Task: estimate the optB88-vdW//PBE0-D3(BJ) result for the gas-phase reaction CH3N(CH3)CH2CHNCH3 → CH3NCHCH2 + N(CH3)2 (remark: not checked against measurements).
Answer: ΔH_298K of reaction 255.4 kJ mol⁻¹

Q: What does HSE06 on r2SCAN+rVV10 geometries give for a 4-layer stack of WSi2N4 in AbBcBbA BcCaCcB AbBcBbA BcCaCcB stacking (stacking order: bottom → top, anions: uppercase) (remark: not checked against measurements)?
A: The theoretical bandgap energy is 2.57 eV.

Q: What does LDA give for 12.5% Ce-substituted polar orthorhombic HfO2 (space group Pca21), clustered dopant configuration (unstrained Hf28Ce4O64 supercell)?
A: The average low-frequency dielectric constant at constant strain is 23.9, the static relative permittivity εr along the long axis a at constant strain is 21.1, the constant-strain static dielectric constant, b-axis component is 25.9 and the εc at fixed strain (static, polar axis) is 24.8.

Q: What does r²SCAN give for an O vacancy with added F near the interface of amorphous HfO2 on amorphous InGaZn4O7 (1.8 Å into the amorphous InGaZn4O7 from interface 1) (remark: one site in one model; a lower structure may be missing; not checked against measurements)?
A: The Eb(F) at EF = EV of a-InGaZn4O7 (vs. free F atom, Eb > 0 means bound) is 3.15 eV, the binding energy of F relative to a free F atom (positive if bound), Fermi level at midgap of amorphous InGaZn4O7 is 3.81 eV and the binding energy of F relative to a free F atom (positive if bound), Fermi level at the CBM of amorphous InGaZn4O7 is 4.47 eV.